Compound & Symmetry & System & Theory & Result & expt. \\
\hline
cubic La2IrPd intermetallic & #225 & Mn-for-Ir substitution, 1 out of 8 & HSE06 & electronic density of states near the Fermi level (within about 0.4 eV) 0.528 states/eV per atom; spin polarization near EF -1.70 %; net spin magnetization integrated over the cell 4.007 μ_B; maximum local spin moment 4.654 μ_B & - \\
cubic Ir7Ga intermetallic & #225 & - & mBEEF & electronic density of states near the Fermi level (within about 0.4 eV) 0.758 states/eV per atom & - \\
tetragonal lead hafnium ruthenium oxide Pb2HfRuO6 & #87 & (100) face, t_film = 8.5 Å & r2SCAN & maximum local spin moment 1.229 μ_B & - \\
Pd2Si & Fm-3m & (110) surface, 12.0 Å film & HSE06 & calculated energy gap 0.0 eV & bulk Pd2Si (P-62m): band gap = 0 eV (a metal, no gap) \\